First-principles data

formula, space group, case, functional, remark, result
the gas-phase reaction Ru(C2H5)Cp(CO) + Si(OOH)(OSiH3)3 → RuH(OOSi(OSiH3)3)(C2H5)Cp(CO), -, second reactant: a molecular model of a hydroperoxide; surface modeled: silica, ωB97X-D3(BJ), -, Hirshfeld charge of Ru in the first reactant 0.29 e; length of the reacting H–O bond in the second reactant 0.97 Å; MBO(H–O) for the reacting bond in the second reactant 0.96
amorphous indium gallium zinc oxide with an atomic ratio of In:Ga:Zn = 5:1:6, -, "In atom (neighbours O at 2.11, 2.13, 2.16, 2.19 and 2.21 Å; nearest metal Zn at 3.17 Å; 2.5 Å from the defect) at interstitial H (charge +1; as a hydroxyl; nearest metals Zn at 2.5 Å, In at 2.5 Å, Ga at 2.6 Å, Zn at 2.7 Å and Zn at 3.0 Å)", r2SCAN meta-GGA, "not checked against measurements; a learned potential made the glass; includes a lasting rearrangement of the glass; without the cell's charged background, about 0.2 eV higher per unit of positive charge; with the core hole its sign may differ", initial-state In 1s core-level shift (CLS) from the mean In binding energy in the defect-free film 0.58 eV; initial-state indium 1s core-electron binding energy minus that of the same atom without the defect 0.25 eV
electron-impact ion-pair formation from gas-phase Al(OAc)2 yielding Al(OAc)⁺ and OAc⁻, -, -, r2SCAN-D4//ωB97X-D3(BJ), not checked against measurements, thermodynamic threshold energy at 0 K 8.65 eV
gaseous NI, -, name: nitrogen monoiodide, binary-encounter-Bethe (BEB) theory on Hartree-Fock orbitals with an ωB97M-V threshold, not checked against measurements; its ionization threshold is unsure, Maxwellian electron-impact ionization rate coefficient at T_e = 2 eV 2.6e-16 m³/s; Maxwellian electron-impact ionization rate coefficient at T_e = 3 eV 2e-15 m³/s; Maxwellian electron-impact ionization rate coefficient at T_e = 5 eV 1.2e-14 m³/s; Maxwellian electron-impact ionization rate coefficient at T_e = 10 eV 5.3e-14 m³/s
bond scission in CH2CHCHC* yielding CHCHCHC* + H* on Si-terminated TiSi(210) (axes chosen so that b < c < a), -, -, harmonic transition-state theory on optB88-vdW//rev-vdW-DF2, the same calculation in rev-vdW-DF2 missed its lab check on barriers, "lg(k_fwd/s⁻¹) at 200 °C 4.8; lg(k_fwd/s⁻¹) at 300 °C 6.2; lg(k_fwd/s⁻¹) at 400 °C 7.2; lg(k_rev/s⁻¹) at 300 °C, site-normalised, unit coverages 3.3"
SnO2 (P42/mnm) doped on the O site at an atomic ratio F/(F+O) of 2.08% (1.1×10²¹ cm⁻³), -, "neutral dopants in a periodic supercell, undoped r2SCAN lattice parameters, without SOC", r2SCAN meta-GGA, not checked against measurements, Fermi level position above the conduction band edge of the undoped host in the rigid-band approximation (RBA) at the same electron count 1.293 eV; rigid-band density of states at the Fermi level of the undoped host at the same electron concentration 1.8e+21 per eV per cm³
aqueous cleavage of the Si-H bond of Si(SiH3)(NH2)(OH)-H (a cluster model of silicon with nitrogen) by OH⁻, -, "explicit solvation by 3 further H2O, 1 mol dm⁻³ etchant, by an associative mechanism", PBE0-D3(BJ)/SMD//B3LYP-D4, this method missed its lab check, Δ‡G at 25 °C (greatest increase from the reactants or any preceding local minimum) 49.2 kJ/mol; log10 of the per-bond transition state theory rate in s⁻¹ at 25 °C in 1 M etchant 4.2
gas-phase oxidative addition of H2 to Ir(CH2CHCH2)(CO)2 to form IrH2(CH2CHCH2)(CO)2, -, -, PW6B95-D3(BJ)//ωB97X-D3(BJ), the same calculation in ωB97M-V missed its lab check on activation energies; DFT didn't confirm the whole path, "ΔH_TS (298 K, singlet, step 1 of 2, vs. separated reactants) 20.9 kJ/mol"
the reaction MoOF4(g) + 7/4 chd(g) → Mo(s) + 5/3 C6H6(g) + 1/2 CO2(g) + 4 HF(g), -, "chd: 1,3-cyclohexadiene", CCSD(T) with measured sublimation enthalpies, -, ΔH(298 K) of reaction -0.48 eV
Al2O3/As-terminated In0.5Ga0.5As(001), -, Ga atom (bonded to 4 As at 2.47 to 2.59 Å; 2.6 Å into the In0.5Ga0.5As from the interface) in a stack, HSE06 ΔSCF, atoms' shifts narrowly missed their lab check; one small model of the interface; the alloy is an ordered stand-in, Ga 2p binding energy shift relative to the average inside the In0.5Ga0.5As layer 0.06 eV
clean (110) facet of W, -, "MoCl5 adsorbed on a full inhibitor layer of thiophene (bound by thiophene → C4H4S*; 2.7 per nm²), 1.48 nm² periodic slab model", transition-state theory on r2SCAN+rVV10, "not checked against measurements; the adsorbed precursor is ionized, so this holds only at about one per cell; with estimated vibrations", activation energy of non-dissociative desorption at 400 °C (Arrhenius) 1.79 eV; base-10 logarithm of the Arrhenius A factor for non-dissociative desorption in s⁻¹ at 400 °C 16.8; log10 of the rate constant for non-dissociative desorption in s⁻¹ at 250 °C -0.4; log10 of the rate constant for non-dissociative desorption in s⁻¹ at 400 °C 3.5; log10 of the rate constant for non-dissociative desorption in s⁻¹ at 550 °C 5.9
silicon (Si), -, "substitutional Sn impurity adjacent to a substitutional B impurity (Sn_Si–B_Si), charge -1, atom: Si with 3 Si at 2.34 to 2.35 Å and 1 Sn at 2.56 Å, 2.6 Å from the defect", PBEsol ΔSCF on r2SCAN geometries, such values missed their lab check; one k-point can split like atoms by about 0.3 eV; the frozen core may make Si's shifts 10 to 20% too large, ΔE_B(Si 2p) relative to the perfect crystal -0.45 eV
InAs (F-43m) with Te replacing 3.12% of the As atoms (5.6×10²⁰ cm⁻³), -, "periodic impurity array (q = 0), undoped r2SCAN+rVV10 latt. params., w/o SOC", LAK on r2SCAN geometries, not checked against measurements, "Fermi-surface band velocity as a fraction of the undoped band's, corrected for folding by the dopant superlattice 1; Bloch spectral weight of the unfolded band at the Fermi level E_F 99 %; Te-derived fraction of the band at the Fermi level E_F 1.8 %; host band weight on the substitution site before doping (at the Fermi surface) 1.2 %"
hydrogen interstitial (H_i) in a-In-Ga-Zn-O with In:Ga:Zn = 2:1:2, -, "+1 charge state, OH with O bonded to Zn (2.09 Å) and In×2 (2.19/2.20 Å), d(H···O) = 1.64 Å to the next O", r2SCAN meta-GGA, a learned potential made the glass; this method's wavenumbers just missed their lab check, harmonic wavenumber of the O–H stretching mode 3016 1/cm; O–H bond distance 0.998 Å; Bader charge on H 0.61 e
bare Cu(111), -, "reaction AlMe3 → AlMe2* + Me* (AlMe3 = trimethylaluminium) at a full inhibitor layer of acetic acid (bound by AcOH → C2H3O2* + ½ H2; 6.7 per nm²), 1.48 nm² cell", optB88-vdW//r2SCAN+rVV10, "not checked against measurements; from a constrained structure, not a true saddle; the inhibitors move aside, over an unknown barrier", "saddle-point energy relative to the isolated reactants 0.10 eV; E_a from the adsorbed state 0.58 eV; ΔE_TS, inhibited minus uninhibited surface, each at its best site 0.65 eV"
germanium (Ge), -, "substitutional Cu impurity (Cu_Ge), defect charge -3, carrier-phonon scattering not included", PBEsol (partly with r2SCAN force constants) + T-matrix and Boltzmann transport, "the same calculation in r2SCAN missed its lab check on dopants that give free carriers; from a small supercell, whose images affect the defect strongly; the host's gap nearly or wholly closes in this functional; sensitive to a small gap between the defect's levels", lattice thermal conductivity at 300 K for a defect concentration of 1 × 10¹⁷ cm⁻³ 49.9 W/(m K); lattice thermal conductivity at 300 K for a defect concentration of 1 × 10¹⁸ cm⁻³ 49.4 W/(m K); phonon contribution to the thermal conductivity at 300 K with 1 × 10¹⁹ defects per cm³ 45.5 W/(m K); κ_L at 300 K with 1 × 10²⁰ defects/cm³ 31.7 W/(m K); phonon thermal conductivity at 300 K and a defect density of 1 × 10²¹ cm⁻³ 14.3 W/(m K)
neutral Au atom interacting with a neutral Bi atom in vacuum, -, putative electronic ground state, scalar-relativistic r2SCAN, -, energy spacing of the two most stable electronic configurations identified at an interatomic distance of 0.6 Å 0.23 eV; energy spacing of the two most stable electronic configurations identified at an interatomic distance of 1.2 Å 0.85 eV; energy spacing of the two most stable electronic configurations identified at an interatomic distance of 1.3 Å 0.62 eV; energy spacing of the two most stable electronic configurations identified at an interatomic distance of 1.4 Å 0.67 eV; energy spacing of the two most stable electronic configurations identified at an interatomic distance of 1.6 Å 0.99 eV; energy spacing of the two most stable electronic configurations identified at an interatomic distance of 1.8 Å 0.98 eV
L12 Cu3Pd, Pm-3m, crystal structure from r2SCAN, r2SCAN+SOC + Boltzmann transport with a constant mean free path, the same calculation in r2SCAN missed its lab check, apparent carrier concentration from the magnitude of the mean Hall coefficient at 295 K 8.22 ×10²² cm⁻³; Hall mobility at 295 K normalized to a 1 nm mean free path 0.915 cm2/V·s
amorphous HfO2 with 6.7 OH per nm², -, "F atom (bonded to Si) of intact adsorbed SiF4, coverage 0.84 per nm²", r2SCAN on r2SCAN+rVV10 geometries, "one small patch, and a learned potential made the glass", "ground-state QTAIM charge of F -0.84 e; Bader charge of F with the core hole (hole charge included) 0.00 e; number of electrons gained by the adsorbate on core-hole formation from Bader analysis, which overestimates the charge transfer 0.14"
monoclinic (P21/c) ZrO2 with uncompensated vacancies on 1.56% of the O sites, -, "stress-free, Zr32O63 cell", HSE06 hybrid DFT, not checked against measurements, calculated electronic band gap (counting any defect levels) 2.23 eV
amorphous-phase InGaZnO4, -, "Ga atom (bonded to 4 O; 3.18 Å from the defect) at an O vacancy holding one H (charge +1; as H on metal; the missing O was bonded to 2 Ga and 1 Zn; nearest metals Zn at 2.2 Å, Ga at 2.2 Å, Ga at 2.4 Å, Zn at 2.8 Å and Ga at 3.2 Å)", LAK on r2SCAN geometries, such values missed their lab check; a learned potential made the glass, ⁷¹Ga quadrupole coupling C_Q (eQV_zz/h) -18.2 MHz
amorphous TiO2 with 4.1 OH per nm², -, "reaction O-[C5H13O2Si]* + HfCl4 → O-HfCl3* + [C5H13O2Si]Cl* at a full inhibitor layer of trimethoxy(propyl)silane (bound by Si(nPr)(OMe)3 + H* → SiC5H13O2* + CH4O; 2.0 per nm²), 1.46 nm² cell", r2SCAN+rVV10, one patch of a glass that a learned potential made, "Bader atomic charge of the O atom taking part in the reaction, at the transition state -1.26 e; Bader atomic charge of the Si atom taking part in the reaction, at the transition state 3.10 e; Bader atomic charge of the Hf atom taking part in the reaction, at the transition state 2.55 e; Bader atomic charge of the Cl atom taking part in the reaction, at the transition state -0.72 e"
Br in place of one Al atom 5.4 Å below the Al-terminated Al3Ti(110) surface, -, -, BEEF-vdW on rescaled rev-vdW-DF2 geometries, the same calculation in rev-vdW-DF2 missed its lab check on pure metals, "Br-for-Al substitutional energy with μ(Br) = E(HBr, gas) − ½E(H2, gas) and μ(Al) = E(solid Al) per atom 2.31 eV"
layered hexagonal (held flat) AlN with Si on 12.5% of the cation sites and compensating vacancies on 4.17% of the cation sites, -, "stress-free, one quasi-random Al40Si6N48 cell", r2SCAN meta-GGA, not checked against measurements, "energy difference from the wurtzite phase, E − E_wurtzite 232.2 meV per formula unit"
gaseous BMe3(OH2), -, name: aquatrimethylboron, PBE0-D3(BJ)//ωB97X-D3(BJ), not checked against measurements, vertical IP 9.85 eV; adiabatic ionisation energy 8.51 eV
[TeO(H3SiO4)(OH)4]⁻ anion in water, -, "octahedral, singlet, ligand bound by 1 O, protonated at O ×3; ligand, in any protonation state: silicate", ωB97M-V/SMD//B3LYP-D4 with no outer waters, -, ligand O–Te Wiberg bond order 0.49; Te–oxo Wiberg bond index 0.88; WBI_min(Te–OH) 0.56; highest Wiberg bond index (WBI) between Te and a hydroxide ligand 0.58
amorphous indium gallium zinc oxide with an atomic ratio of In:Ga:Zn = 5:1:3, -, "Zn atom (bonded to 4 O; 2.42 Å from the defect) at interstitial H (charge -1; as a hydroxyl; nearest metals Zn at 2.4 Å, Ga at 2.5 Å, In at 2.6 Å, In at 2.7 Å and In at 2.8 Å)", LAK on r2SCAN geometries, "such values missed their lab check; a learned potential made the glass; metals trap two of the electrons, and in HSE06 such forms are almost never as stable as charge +1", C_Q(⁶⁷Zn) 24.1 MHz
BaCu8P4, I4/m, r2SCAN structure, HSE06 + Boltzmann transport with a constant mean free path, the same calculation in r2SCAN missed its lab check; so anisotropic that a polycrystal's value can lie far from the mean, "low-field ordinary Hall constant at 295 K for a field applied along the a direction (positive if hole-like) 4.08 ×10⁻¹⁰ m³/C; low-field ordinary Hall coeff. (295 K, B ∥ c, n-type negative) 4.87 ×10⁻¹⁰ m³/C; direction-averaged ordinary low-field Hall coefficient R_H at 295 K (negative for electrons) 4.34 ×10⁻¹⁰ m³/C"
amorphous In-Zn oxide (In:Zn = 1:2), -, metal with a share of the trapped electrons at an O vacancy (charge 0), HSE06 on r2SCAN geometries, "such values missed their lab check, which had only other elements; a learned potential made the glass; some sites may ionize in a larger cell; some sites aren't minima in HSE06; some sites include a lasting rearrangement of the glass", "¹¹⁵In NMR quadrupolar coupling magnitude abs(C_Q), averaged over the 3 sites with 5 In–O bonds each 158 MHz"
BaIrIn4, Pmma, "r2SCAN structure, axes b < c < a", LAK, -, Fermi velocity averaged over the Fermi surface 6.73 ×10⁵ m/s
SiH3Cl adsorbed on the clean α-Al2O3(0001) surface, -, "coverage 0.73 per nm², reacted: split into SiH3 (on O) and Cl (on Al), 1 Si-Cl bond opened", HSE06-D3//r2SCAN+rVV10, not checked against measurements; other products may be lower, E_ads for reactive adsorption from the gas phase (negative if exothermic) -2.17 eV
reaction NiCp(NO)(g) + 2 SiH3N(CH3)2(g) → NiSi2(s) + CpH(g) + 2 CH3NCH2(g) + H2(g) + NH3(g) + H2O(g), -, -, rev-vdW-DF2, "this method missed its lab check, putting depositions too far uphill", "reaction energy from total electronic energies -1.66 eV; Δ_rG at 200 °C, p_i = 1 bar for every gas -3.51 eV; Δ_rG at 300 °C, p_i = 1 bar for every gas -3.90 eV; Δ_rG at 400 °C, p_i = 1 bar for every gas -4.30 eV"